[DFT-PBEsol] Cs3H2F (space group Immm) (remark: doubtful): effective mass of electrons = 0.77 m0
[DFT-PBEsol] LaTeSe2O (space group P4/nmm), (100) surface, 8.2 Å film: surface energy = 0.66 J/m²